DFT results

## defect chalcopyrite ZnGa2S4, neutral vacant Ga site (Va_Ga) (site 2 of 2), supercell of 35 atoms
r²SCAN+rVV10 results
computed largest eigenvalue gap in the neighborhood of the Fermi level: 2.354 eV
computed electronic gap between occupied and empty levels: 0.228 eV

## In4Sb3As (I-42m)
RPBE+D3 results
density of states within about 0.4 eV of the Fermi energy: 0.447 states/eV per atom

## SnGeO4 (P-421m), (100) surface, 9.2 Å film
revTPSS results
conduction band minimum below the vacuum level: 6.07 eV

## NaHS, (100) film, ~11 Å thick, indexed on the ordered crystal's axes
LDA+SOC results
ionisation energy: 5.18 eV